SrZn3Ga in I4mm / r²SCAN / ΔEf: -0.33 eV/atom
Pt₁₂Cu₃Ga in P4/mmm / r²SCAN / ΔEf: -0.21 eV/atom
Na₃B₂₀ in Cmmm / r²SCAN / ΔEf: -0.10 eV/atom
BaFe₃As₃ in P2₁/m / r²SCAN / ΔEf: -0.47 eV/atom
TlHg₂PdBr₈ in P-1 / r²SCAN+rVV10 / ΔEf: -0.48 eV/atom
Na₃RhO₄ in P2/c / r²SCAN / ΔEf: -1.38 eV/atom
Na₂SnIr₂S₆ in C2/m / r²SCAN / ΔEf: -0.83 eV/atom
Ti₄Rh₁₅Sn in P4/mmm / r²SCAN / ΔEf: -0.59 eV/atom
Ca₂La₅Si₂ in Cmce / r²SCAN / ΔEf: -0.34 eV/atom
HfSnS₃ in P2₁/m / r²SCAN+rVV10 / ΔEf: -1.21 eV/atom
Sr4AuO6 in R-3c / r²SCAN / ΔEf: -2.22 eV/atom
V6CrRu5 in Immm / r²SCAN / ΔEf: -0.31 eV/atom
Mn₃Co₈Si₅ in Pm-3m / r²SCAN / ΔEf: -0.48 eV/atom
Y2RhAu in P4/mmm / r²SCAN / ΔEf: -0.86 eV/atom
TiSiTe in P4/nmm / r²SCAN+rVV10 / ΔEf: -0.70 eV/atom
KSrUCl₆ in P-31c / r²SCAN+U / ΔEf: -2.43 eV/atom
BaSr₃Cu₈(BO₃)₈ in P222 / r²SCAN+U / ΔEf: -2.18 eV/atom
titanium azide trichloride (Ti(N₃)Cl₃) in P-1 / r²SCAN+rVV10 / ΔEf: -0.92 eV/atom
IrPd₂Pt in P4mm / r²SCAN / ΔEf: 0.06 eV/atom
K₂InGaO₄ in I-4 / r²SCAN / ΔEf: -1.87 eV/atom
EuAu₅In in I-4m2 / r²SCAN / ΔEf: -0.50 eV/atom
SrBr2 in P4/n / r²SCAN+rVV10 / ΔEf: -2.42 eV/atom [expt.: formation enthalpy = -171 kcal/mol, or -2.472 eV/atom (298 K)]
Pm₆CoBr₁₀ in P-1 / r²SCAN+rVV10 / ΔEf: -1.78 eV/atom
Mg₉Cu₂Al₃Si₇ in P-6 / r²SCAN / ΔEf: -0.16 eV/atom